DFT results

Task: estimate the DFT-LDA result for the (111) facet of delta-titanium(II) hydride [Fm-3m, no. 225] (10.2 Å thick).
Answer: density of states within about 0.2 eV of the Fermi level 0.777 states/eV per atom

Q: What does DFT-LDA give for Mg2Li [R32, no. 155] (remark: doubtful: it includes the strain energy of another functional's geometry)?
A: The formation energy is -0.02 eV/atom.

Task: estimate the DFT (PBE) result for the (010) surface of ScInS3 [Cm] (3.8 Å film).
Answer: mean distance to the nearest neighbour 2.434 Å, distance between the film's outermost nuclei 3.104 Å and shortest distance between two atoms 2.356 Å

Q: What does DFT (PBEsol) give for a (100) film of HfO2 (about 12 Å thick)?
A: The lattice constant a is 3.213 Å, the lattice constant b is 4.825 Å, the mean distance to the nearest neighbour is 2.015 Å and the height between the outermost atoms is 11.52 Å.

Q: What does DFT (r2SCAN) give for Sc2AlB5N8 [Cm]?
A: The mean distance from Al to its 4 nearest neighbours is 1.943 Å and the mean distance from Sc to its 4 nearest neighbours is 2.139 Å.

Task: estimate the optB88-vdW result for the (001) facet of anatase-type zirconium oxide (8.0 Å thick).
Answer: surface energy 1.35 J/m2
In experiments on ZrO2 (monoclinic, P21/c), the mean surface energy is 2.9 J/m² (surface enthalpy, hydrated surface, averaged over facets, calorimetry on nanoparticles).

Task: estimate the HSEsol result for the (11-20) surface of Ga4P2AsSb [R3m] (10.2 Å film).
Answer: computed smallest direct gap 1.440 eV

Q: What does PET-OMat-S (machine-learned potential) give for In3AlP4 [P-43m, no. 215]?
A: The bulk modulus is 65 GPa.

Task: estimate the DFT (r2SCAN) result for Zn3CdMg2O6 [R3, no. 146].
Answer: shear modulus (Hill average) 39.31 GPa, Young's modulus (Hill average) 107.2 GPa, highest zone-centre vibration of the computed cell 593.2 cm⁻¹, Poisson's ratio (Hill average) 0.363, longitudinal speed of sound in a polycrystal 6.030 km/s and transverse speed of sound in a polycrystal 2.793 km/s

Task: estimate the DFT (PBE) result for the (110) facet of B2 iron rhodium [Pm-3m, no. 221] (17.0 Å thick).
Answer: mean distance to the nearest neighbour 2.578 Å, distance between the film's outermost nuclei 14.98 Å and shortest distance between two atoms 2.508 Å

Q: What does HSE06@PBE give for the (010) facet of Al2GaN3 [Imm2, no. 44] (18.7 Å thick)?
A: The electron affinity is 2.90 eV.

Task: estimate the SevenNet-l3i5 (machine-learned potential) result for the Cu_Co defect (site 3 of 3) in NiCo3B2 [Cmmm, no. 65] (1 of 18 replaced).
Answer: substitution energy 0.56 eV

Task: estimate the PBE+D3(BJ) result for the Br_Te defect in 1T-rhodium ditelluride (1 of 18 replaced).
Answer: density of states within about 0.4 eV of the Fermi level 0.473 states/eV per atom

Q: What does DFT (PBEsol) give for a (010) film of CsRb (about 13 Å thick (on the ordered crystal's own axes))?
A: The lattice constant a is 5.051 Å, the lattice constant b is 9.159 Å, the mean distance to the nearest neighbour is 4.969 Å and the height between the outermost atoms is 8.477 Å.

Q: What does HSE06@PBE give for a (110) film of NaI (sodium iodide) (t ≈ 11 Å, outermost Na atoms replaced with Rb)?
A: The electron affinity is 1.01 eV.

Q: What does DFT (PBEsol) give for the neutral V_Al defect in wurtzite aluminium nitride (-0.5% biaxial strain in the (0001) plane, 36-atom supercell)?
A: The computed widest gap near the Fermi level is 3.287 eV and the computed gap between filled and empty levels is 0.377 eV.
In the lab, undoped AlN (wurtzite, P63mc) shows a band gap of 6.28 eV (300 K).

Q: What does PW91 give for the (110) facet of beta-AgLi [Pm-3m, no. 221] (11.1 Å thick)?
A: The work function is 3.46 eV.

Task: estimate the hybrid DFT (HSE06) result for BaSi2 (barium silicide) [Pnma, no. 62].
Answer: computed widest gap near the Fermi level 1.146 eV and computed gap between filled and empty levels 1.146 eV
In experiments on it, the band gap is 1.3 eV (orthorhombic BaSi2 type, 300 K, indirect).

Q: What does hybrid DFT (HSE06) give for the In_Ti defect in ThTi2O6 (thorium titanate) [C2/c, no. 15] (doped with 25% indium)?
A: The computed widest gap near the Fermi level is 2.932 eV, the computed gap between filled and empty levels is 1.588 eV, the net spin moment of the cell is 1 μB and the largest spin moment on one atom is 0.454 μB.

Task: estimate the rev-vdW-DF2 result for the (11-20) facet of Zn2SSe [R3m, no. 160] (5.9 Å thick).
Answer: ionization energy 6.03 eV

Task: estimate the DFT (PBE) result for Au substituting for Pb in rock-salt PbSe [Fm-3m] (1 in 16) (remark: doubtful).
Answer: net spin moment of the cell 0.435 μB and largest spin moment on one atom 0.068 μB

Task: estimate the SCAN result for the Ge_Si defect in VHfSi [P4/nmm, no. 129] (1 of 8 replaced) (remark: doubtful: it includes the strain energy of another functional's geometry).
Answer: substitution energy 0.13 eV

Task: estimate the DFT (PBEsol) result for the Ta_Hf defect (next to 2 C and 4 N) in Hf2CN [P-1, no. 2] (1 of 16 replaced).
Answer: density of states within about 0.4 eV of the Fermi level 0.231 states/eV per atom

Q: What does DFT-LDA give for the (11-20) surface of PbSnSTe [R3m] (6.5 Å film)?
A: The surface energy is 0.50 J/m2.

Q: What does DFT (PBE) give for CdSe [P63/mmc] (remark: doubtful)?
A: The density of states within about 0.4 eV of the Fermi level is 0.051 states/eV per atom.

Q: What does MACE-MPA-0+D3(BJ) (machine-learned potential) give for a neutral Ca vacancy in CaS [I4/mmm] (under -1.5% of biaxial strain in the (001) plane, 32-atom cell, Ca-rich)?
A: The formation energy is 6.68 eV.

Task: estimate the DFT (PBEsol) result for ZnMgSe2 [R3m, no. 160] (remark: without LO-TO splitting).
Answer: highest zone-center phonon frequency 293 cm-1

Task: estimate the DFT (PBE) result for the (110) facet of PbZn [Pm-3m, no. 221] (15.5 Å thick).
Answer: mean distance to the nearest neighbour 3.118 Å, distance between the film's outermost nuclei 12.98 Å and shortest distance between two atoms 3.053 Å

Task: estimate the SCAN result for MoTiN2 [P-6, no. 174].
Answer: density of states within about 0.4 eV of the Fermi level 0.282 states/eV per atom

Task: estimate the rVV10 result for the Sb_Ge defect in SnCa2Ge2 [P4/mbm, no. 127] (doped with 25% antimony).
Answer: density of states within about 0.4 eV of the Fermi level 0.385 states/eV per atom

Q: What does DFT (PBE) give for Pb substituting for Bi (8-fold site) in NaScBi2Sb2 [Amm2] (25% Pb)?
A: The density of states within about 0.4 eV of the Fermi level is 0.405 states/eV per atom.

Q: What does DFT (r2SCAN) give for the (010) facet of Ni3Pd2PtSi3 [Amm2, no. 38] (10.6 Å thick)?
A: The work function is 4.77 eV.